| crystal | symmetry | system | functional | remark | result |
|---|---|---|---|---|---|
| Mg3YLu3Co2 | Pm | - | PET-OMat-S (machine-learned potential) | - | G_VRH 24.61 GPa; aggregate Young's modulus Y (VRH) 62.66 GPa; max. Γ phonon freq. (computed cell) 244.4 cm⁻¹; mixing enthalpy with respect to P2/m Mg3Y4Co2 and P2/m Mg3Lu4Co2 5.568 meV/atom; Poisson's ratio νH in the Hill approximation 0.273; polycrystalline longitudinal sound velocity 3.493 km/s |
| monoclinic Y2Co2Sn | P2/m | - | DFT-LDA | - | calculated band-gap energy 0.00 eV |
| Cs2SiH6 | Fm-3m | neutral Si vacancy, 36-atom cell | HISS | - | calculated largest energy gap near the Fermi level 3.075 eV; calculated occupied-unoccupied gap 3.075 eV |
| orthorhombic MnAu2Sn6 (001) | Immm | 21.4 Å slab | optB86b-vdW | - | electronic DOS in a window of about ±0.2 eV centered on the Fermi energy 0.521 states/eV per atom; spin polarization P close to the Fermi level -25.90 %; largest single-site spin moment (m_max) 2.710 Bohr magnetons |
| CsAgBr2 | - | (100) film, roughly 10 Å in thickness, outermost Ag sites occupied by Au | vdW-DF3-opt1 | - | conduction band minimum below the vacuum level 3.50 eV |
| orthorhombic cadmium stannate | - | point defect Se_O (5-fold site), 1 in every 16 substituted | GW (G₀W₀@r2SCAN) | - | calculated largest energy gap near the Fermi level 1.010 eV; calculated occupied-unoccupied gap 1.010 eV |
| triclinic Ba2AuN2 | P-1 | point defect Vac_Ba⁰, 30-atom supercell | r2SCAN+D3(BJ)-ATM | - | electronic DOS in a window of about ±0.4 eV centered on the Fermi energy 0.534 states/eV per atom |
| tetragonal zirconium oxysulfide | - | point defect Vac_Zr⁰, 24-atom supercell | DFT (PBEsol) | doubtful: the moment doesn't fit the electron count, so bands are partly filled on this k-mesh | total spin moment ms of the cell 0.591 Bohr magnetons; largest single-site spin moment (m_max) 0.067 Bohr magnetons |
| triclinic CaSb2S4 | P1 | point defect Vac_S⁰ (site 5 of 8), 28-atom simulation cell, with respect to the elemental phases | r2SCAN meta-GGA | doubtful: it includes the strain energy of another functional's geometry | formation energy E_f 0.87 eV |
| rhombohedral Ba2SrZn2Ga2 | R-3m | - | PET-OMat-S (machine-learned potential) | without LO-TO splitting | maximum zone-center phonon frequency (no LO-TO splitting) 155 cm⁻¹ |
| tetragonal Ca2Au3Zn4Al | P-4m2 | point defect Al_Au⁰ (8-fold site), 30-atom simulation cell, with respect to the elemental phases | DFT (PBEsol) | doubtful | formation energy E_f 0.52 eV |
| orthorhombic KLiO (001) | Cmce | 6.4 Å slab | WC | - | ionization potential (IP) 3.42 eV |
| InAlSe2 | Cc | - | PET-OMAD-S (machine-learned potential) | - | compression modulus 24 GPa |
| SrGe2I5Br | Cm | - | r2SCAN+rVV10 | - | volume 38.4 Å^3/atom |
| orthorhombic ZrIrAs (100) | Imm2 | 4.1 Å slab | mBEEF | - | electronic DOS in a window of about ±0.2 eV centered on the Fermi energy 0.826 states/eV per atom |
| BaCu3O4 | Pm-3n | - | vdW-DF3-opt2 | - | electronic DOS in a window of about ±0.4 eV centered on the Fermi energy 0.602 states/eV per atom |
| cementite-type Cr3C (010) | - | 16.5 Å slab | DFT (PBEsol) | - | work function 4.21 eV |
| trigonal CuSnSb | P3m1 | point defect Sn_i⁰, 27-atom simulation cell, with respect to the elemental phases | HSE06 hybrid DFT | doubtful: it includes the strain energy of another functional's geometry | formation energy E_f -0.17 eV |
| BaCaAsF | - | (101) film, approximately 8 Å thick, indexed in the ordered unit cell, with Pb on the outermost Ca sites | EV93 | - | calculated lowest direct band-gap energy E_dir 1.026 eV |
| tetragonal Zr2RuPd | P4/mmm | - | WC | - | electronic DOS in a window of about ±0.2 eV centered on the Fermi energy 0.839 states/eV per atom; ⟨vF⟩ 4.164 10⁵ m/s |
| tetragonal Ca2CuN2 | I4/mmm | point defect Ag_Cu, 1 in every 9 substituted | r2SCAN meta-GGA | - | electronic DOS in a window of about ±0.4 eV centered on the Fermi energy 0.595 states/eV per atom |
| tetragonal Sr2Pt4PdGa3 | P-4m2 | point defect Vac_Pt⁰ (site 3 of 3), 30-atom simulation cell, with respect to the elemental phases | DFT (PBEsol) | - | formation energy E_f 0.81 eV |
| PbSn3Se4 | Cmmm | P substituting for Se (next to 1 Pb and 5 Sn), 1 in 16 | r2SCAN+rVV10 | - | calculated occupied-unoccupied gap 0.000 eV |
| BaPdGa | - | (110) film, ~10 Å thick, indexed on the ordered crystal's axes | DFT (PBEsol) | - | lattice constant a 6.817 Å; cell parameter along the b axis 9.640 Å; mean nearest-neighbour distance 2.653 Å; thickness between the outermost atoms 8.801 Å |
| rhombohedral YSiO (11-20) | R-3m | 5.6 Å slab | r2SCAN meta-GGA | - | surface formation energy 1.42 J/m2 |
| Fe2Co2Pd | - | (101) film, approximately 11 Å thick, indexed in the ordered unit cell, with Pt on the outermost Co sites | DFT-LDA | doubtful: the cells may differ in a second way, such as a distortion that only some of them made, so their differences needn't come from the stated change | electronic DOS in a window of about ±0.2 eV centered on the Fermi energy 0.812 states/eV per atom; spin polarization P close to the Fermi level -46.09 % |
| tetragonal Li2PbGeSe4 | I-42m | - | vdW-DF-cx | - | calculated largest energy gap near the Fermi level 1.575 eV; calculated occupied-unoccupied gap 1.575 eV |
| tetragonal Rh3NiZn4 | P4/mmm | - | DFT (PBEsol) | - | E_f -0.35 eV atom⁻¹ |
| tetragonal AuAsO4 (100) | I-4 | 15.1 Å slab | r2SCAN meta-GGA | - | calculated band-gap energy 2.01 eV |
| orthorhombic Ba4GeP | Fddd | - | DFT-LDA | - | electronic DOS in a window of about ±0.4 eV centered on the Fermi energy 1.021 states/eV per atom |
| As2SSe2 | R-3m | - | HSE06+D3 | - | lattice constant a 3.689 Å; lattice parameter c 27.84 Å; volumetric mass density 5.161 g cm⁻³; mean nearest-neighbour distance 2.601 Å; mean interlayer distance 9.278 Å |
| monoclinic PbCdOCl2 (001) | P21/c | 8.9 Å slab | HSE06 hybrid DFT | - | calculated band-gap energy 3.66 eV |